Simulation summary

crystal  symmetry  theory  result
La₆AuS₅  C2/m, No. 12  r2SCAN+rVV10  bare Drude plasma energy 2.27 eV; minimum unscreened plasma energy over polarizations 1.96 eV; lowest plasmon energy ħω_pl 11.84 eV; plasmonic quality factor −ε1/ε2 at 633 nm 0.99; solar absorptance of an opaque sample 46 %; visible light transmittance of a 10 nm film 72 %
KPuN₂  R3̄m, No. 166  r²SCAN  bare Drude plasma energy 2.20 eV; minimum unscreened plasma energy over polarizations 0.07 eV; lowest plasmon energy ħω_pl 11.21 eV; solar absorptance of an opaque sample 69 %; visible light transmittance of a 10 nm film 75 %; hyperbolic window width 0.20 eV
La4Ir2Ag  R-3m  r2SCAN+rVV10  bare Drude plasma energy 2.92 eV; minimum unscreened plasma energy over polarizations 2.65 eV; lowest plasmon energy ħω_pl 11.53 eV; plasmonic quality factor −ε1/ε2 at 633 nm 0.31; solar absorptance of an opaque sample 45 %; visible light transmittance of a 10 nm film 40 %
NbRhPd₂  P4/mmm, No. 123  r²SCAN  bare Drude plasma energy 3.37 eV; lowest plasmon energy ħω_pl 9.09 eV; solar absorptance of an opaque sample 37 %; visible light transmittance of a 10 nm film 8 %; hyperbolic window width 0.00 eV; ⟨ε2^inter⟩ (800–2500 nm) 33
Nb₆CrRu₅  Cmmm, No. 65  r²SCAN  bare Drude plasma energy 3.85 eV; minimum unscreened plasma energy over polarizations 3.05 eV; lowest plasmon energy ħω_pl 10.70 eV; solar absorptance of an opaque sample 37 %; visible light transmittance of a 10 nm film 11 %; hyperbolic window width 0.00 eV
La₁₂MgAl₃  P4/mmm, No. 123  r²SCAN  bare Drude plasma energy 3.47 eV; minimum unscreened plasma energy over polarizations 3.29 eV; lowest plasmon energy ħω_pl 10.02 eV; plasmonic quality factor −ε1/ε2 at 633 nm 0.57; solar absorptance of an opaque sample 32 %; visible light transmittance of a 10 nm film 19 %
Y₃PdGe₃  C2/m, No. 12  r²SCAN  bare Drude plasma energy 2.48 eV; minimum unscreened plasma energy over polarizations 2.20 eV; lowest plasmon energy ħω_pl 14.87 eV; solar absorptance of an opaque sample 52 %; visible light transmittance of a 10 nm film 30 %; hyperbolic window width 0.00 eV
La2PtCu4Ga3  P-4m2  r²SCAN  bare Drude plasma energy 4.55 eV; minimum unscreened plasma energy over polarizations 3.27 eV; lowest plasmon energy ħω_pl 13.00 eV; plasmonic quality factor −ε1/ε2 at 633 nm 0.52; solar absorptance of an opaque sample 35 %; visible light transmittance of a 10 nm film 33 %
La₃Ga₂Al  P4/mmm, No. 123  r²SCAN  bare Drude plasma energy 3.40 eV; minimum unscreened plasma energy over polarizations 3.14 eV; lowest plasmon energy ħω_pl 12.37 eV; interband transition threshold 0.39 eV; plasmonic quality factor −ε1/ε2 at 633 nm 0.14; solar absorptance of an opaque sample 37 %
NbV₂C  Cmcm, No. 63  r²SCAN  bare Drude plasma energy 4.02 eV; minimum unscreened plasma energy over polarizations 3.89 eV; lowest plasmon energy ħω_pl 23.58 eV; solar absorptance of an opaque sample 43 %; visible light transmittance of a 10 nm film 18 %; hyperbolic window width 0.00 eV
Y₂Ni₄CuAs₃  P4̄m2, No. 115  r²SCAN  bare Drude plasma energy 3.64 eV; minimum unscreened plasma energy over polarizations 2.55 eV; lowest plasmon energy ħω_pl 16.86 eV; plasmonic quality factor −ε1/ε2 at 633 nm 0.04; solar absorptance of an opaque sample 47 %; visible light transmittance of a 10 nm film 35 %
SrRh4As12  Im-3  r²SCAN  bare Drude plasma energy 2.13 eV; lowest plasmon energy ħω_pl 18.32 eV; solar absorptance of an opaque sample 55 %; visible light transmittance of a 10 nm film 21 %; ⟨ε2^inter⟩ (800–2500 nm) 13
YNi₄Sn  F4̄3m, No. 216  r²SCAN  bare Drude plasma energy 3.02 eV; lowest plasmon energy ħω_pl 14.45 eV; solar absorptance of an opaque sample 42 %; visible light transmittance of a 10 nm film 21 %; ⟨ε2^inter⟩ (800–2500 nm) 39
ScHf₂Pd₄Ge₄  Immm, No. 71  r²SCAN  bare Drude plasma energy 2.52 eV; minimum unscreened plasma energy over polarizations 1.82 eV; lowest plasmon energy ħω_pl 16.82 eV; solar absorptance of an opaque sample 50 %; visible light transmittance of a 10 nm film 24 %; hyperbolic window width 0.00 eV
ordered ScHf₀.₅Zr₁.₅N₃  C2/m, No. 12  r²SCAN  bare Drude plasma energy 6.53 eV; minimum unscreened plasma energy over polarizations 6.12 eV; lowest plasmon energy ħω_pl 2.69 eV; photon-energy span of the clear window above the plasmon 0.09 eV; plasmonic quality factor −ε1/ε2 at 633 nm 5.4; solar absorptance of an opaque sample 22 %
Pd₂Zn₁₃  C2/m, No. 12  r²SCAN  bare Drude plasma energy 5.85 eV; minimum unscreened plasma energy over polarizations 4.73 eV; lowest plasmon energy ħω_pl 13.02 eV; plasmonic quality factor −ε1/ε2 at 633 nm 0.61; solar absorptance of an opaque sample 27 %; visible light transmittance of a 10 nm film 17 %
CuMg₂GeSe₄  I4̄2m, No. 121  r2SCAN+rVV10  bare Drude plasma energy 2.06 eV; minimum unscreened plasma energy over polarizations 0.91 eV; lowest plasmon energy ħω_pl 0.76 eV; interband transition threshold 0.99 eV; photon-energy span of the clear window above the plasmon 0.23 eV; solar absorptance of an opaque sample 76 %
Mg₂Al₅  C2/c, No. 15  r²SCAN  bare Drude plasma energy 8.32 eV; minimum unscreened plasma energy over polarizations 7.68 eV; lowest plasmon energy ħω_pl 14.48 eV; plasmonic quality factor −ε1/ε2 at 633 nm 2.5; solar absorptance of an opaque sample 9 %; visible light transmittance of a 10 nm film 11 %
PdAu₂Zn  I4/mmm, No. 139  r²SCAN  bare Drude plasma energy 7.01 eV; minimum unscreened plasma energy over polarizations 6.44 eV; plasmonic quality factor −ε1/ε2 at 633 nm 0.64; solar absorptance of an opaque sample 31 %; visible light transmittance of a 10 nm film 31 %; hyperbolic window width 0.00 eV
Zr₄CAs₂N  P3̄m1, No. 164  r²SCAN  bare Drude plasma energy 3.66 eV; minimum unscreened plasma energy over polarizations 2.55 eV; lowest plasmon energy ħω_pl 19.44 eV; solar absorptance of an opaque sample 48 %; visible light transmittance of a 10 nm film 30 %; hyperbolic window width 0.00 eV
La3RhPd2In3  P-62m  r²SCAN  bare Drude plasma energy 3.42 eV; minimum unscreened plasma energy over polarizations 3.18 eV; lowest plasmon energy ħω_pl 11.99 eV; plasmonic quality factor −ε1/ε2 at 633 nm 0.06; solar absorptance of an opaque sample 44 %; visible light transmittance of a 10 nm film 30 %
ThSbSe  P4/nmm, No. 129  r2SCAN+rVV10  bare Drude plasma energy 4.58 eV; minimum unscreened plasma energy over polarizations 1.32 eV; lowest plasmon energy ħω_pl 16.32 eV; solar absorptance of an opaque sample 52 %; visible light transmittance of a 10 nm film 51 %; hyperbolic window width 0.68 eV
γ′-Ni₃Al  -  r²SCAN  bare Drude plasma energy 4.40 eV; lowest plasmon energy ħω_pl 19.65 eV; plasmonic quality factor −ε1/ε2 at 633 nm 0.46; solar absorptance of an opaque sample 34 %; visible light transmittance of a 10 nm film 19 %; ⟨ε2^inter⟩ (800–2500 nm) 46
Ba₆RhPdIn  P312, No. 149  r²SCAN  bare Drude plasma energy 1.47 eV; lowest plasmon energy ħω_pl 8.17 eV; plasmonic quality factor −ε1/ε2 at 633 nm 0.28; solar absorptance of an opaque sample 52 %; visible light transmittance of a 10 nm film 47 %; hyperbolic window width 0.00 eV
RhPdP  Pnma  r²SCAN  bare Drude plasma energy 2.61 eV; minimum unscreened plasma energy over polarizations 2.43 eV; lowest plasmon energy ħω_pl 20.01 eV; solar absorptance of an opaque sample 47 %; visible light transmittance of a 10 nm film 26 %; hyperbolic window width 0.00 eV
W₅Mo₇  P2/m, No. 10  r²SCAN  bare Drude plasma energy 7.72 eV; lowest plasmon energy ħω_pl 10.84 eV; solar absorptance of an opaque sample 36 %; visible light transmittance of a 10 nm film 15 %; hyperbolic window width 0.00 eV; ⟨ε2^inter⟩ (800–2500 nm) 21
NbW₄Si₁₀  I4/mmm, No. 139  r²SCAN  bare Drude plasma energy 3.07 eV; minimum unscreened plasma energy over polarizations 2.30 eV; solar absorptance of an opaque sample 55 %; visible light transmittance of a 10 nm film 23 %; hyperbolic window width 0.00 eV; ⟨ε2^inter⟩ (800–2500 nm) 8.9
Pd8As2S  C2/m  r²SCAN  bare Drude plasma energy 3.58 eV; minimum unscreened plasma energy over polarizations 2.72 eV; lowest plasmon energy ħω_pl 16.04 eV; plasmonic quality factor −ε1/ε2 at 633 nm 0.01; solar absorptance of an opaque sample 43 %; visible light transmittance of a 10 nm film 28 %
Cu₃Ag₂Au₃  Immm, No. 71  r²SCAN  bare Drude plasma energy 7.95 eV; minimum unscreened plasma energy over polarizations 7.62 eV; plasmonic quality factor −ε1/ε2 at 633 nm 1.9; solar absorptance of an opaque sample 20 %; visible light transmittance of a 10 nm film 44 %; hyperbolic window width 0.00 eV
RhIn₆Bi₂  P6̄2m, No. 189  r2SCAN+rVV10  bare Drude plasma energy 5.01 eV; lowest plasmon energy ħω_pl 12.13 eV; plasmonic quality factor −ε1/ε2 at 633 nm 0.50; solar absorptance of an opaque sample 28 %; visible light transmittance of a 10 nm film 15 %; hyperbolic window width 0.00 eV
Sc₃TaIr₄  I4/mmm, No. 139  r²SCAN  bare Drude plasma energy 5.43 eV; minimum unscreened plasma energy over polarizations 2.58 eV; lowest plasmon energy ħω_pl 13.22 eV; plasmonic quality factor −ε1/ε2 at 633 nm 0.12; solar absorptance of an opaque sample 41 %; visible light transmittance of a 10 nm film 34 %
FeB₂  P6₃/mmc, No. 194  r²SCAN  bare Drude plasma energy 2.53 eV; minimum unscreened plasma energy over polarizations 2.00 eV; lowest plasmon energy ħω_pl 6.08 eV; solar absorptance of an opaque sample 50 %; visible light transmittance of a 10 nm film 20 %; hyperbolic window width 0.00 eV